First-principles data

compound, space group, system, method, remark, result
monoclinic Al₃N₄Y, "Cm, no. 8", "interstitial Cu, alloy with an ordered atomic arrangement", r2SCAN meta-GGA, this charge state isn't settled, "shortest Cu–N bond length, q = +1 1.83 Å; shortest Cu–N bond length, q = -1 2.18 Å"
zinc-blende BN, -, B-site Cu, r2SCAN meta-GGA, -, "shortest Cu–N bond length, q = 0 1.78 Å; displacement of Cu from the lattice site in charge state 0 0.07 Å"